VCu7 in Fm-3m, No. 225
functional: vdW-DF2
net magnetization: 0.37 μB/atom

SrCu2O2 in I41/amd, No. 141
functional: GW (G0W0 from r2SCAN)
computed direct band gap: 2.522 eV
measured: band gap 3.3 eV (298 K)

monoclinic Cu2SiS3 in Cc, at 2.5 GPa
functional: HSE06
longest S–X distance (X = first-shell neighbor): 2.342 angstrom
ΔV/V: -2.931 %

wurtzite beryllium oxide, -3.6% [1-100] uniaxial strain, lateral dimensions fixed
functional: MS1
conduction-band effective mass: 0.61 m_0

Zr3PbC in Cmcm, No. 63, ε_biax = -1.6% in the (010) plane
functional: PBEsol
mean atomic volume: 18.9 Å³/atom

Cd6S2SeTe3 in P3m1
functional: r2SCANh
computed direct band gap: 1.041 eV

CdPbAs2 in Amm2, No. 38
functional: r2SCAN
enthalpy of formation: -0.03 eV atom⁻¹

6H-silicon carbide in P63mc, No. 186
functional: HSE06
elastic constant C33: 579.1 GPa
elastic constant C44: 173.5 GPa
ν_VRH: 0.165
estimated Vickers hardness (empirical correlation): 30.40 GPa
longitudinal wave speed c_L in a polycrystal: 12.44 km/s
S-wave velocity of the polycrystalline material: 7.884 km/s
measured: C33 553 GPa (6H), C44 168 GPa (6H, single crystal, 298 K, mixed polytype specimen, predominantly 6H), Poisson's ratio 0.17 (6H), microindentation hardness 25 GPa (6H, 300 K), longitudinal speed of sound 13260 m/s (6H, 300 K); SiC (phase not stated): transverse speed of sound 7220 m/s, or 7.22 km/s (ceramic, sintered, high density plate, ultrasound)

Al4B3P3As4 in R3m, No. 160, +1.5% [0001] uniaxial strain
functional: PBEsol
elastic strain energy: 2.602 meV/atom
axial stress under uniaxial loading (tensile positive): 3.130 GPa

C3H20N4Te10 in Fmm2, No. 42
functional: r2SCAN+rVV10
remark: doubtful
directionally averaged hole effective mass (harmonic mean): 1.436 m_0

WRu6Al5 in Cmmm
functional: r2SCAN
lattice parameter along the a axis: 4.255 angstrom
b lattice parameter: 12.72 angstrom
unit cell dimension c: 6.004 angstrom
ρ_calc: 9.457 g/cm³
avg. NN distance r_NN: 2.588 angstrom

BeGePSb in Cc, No. 9
functional: PET-MAD-S 1.6 (machine-learned potential)
softest optical mode frequency at q = 0 (negative if unstable): 94.10 cm⁻¹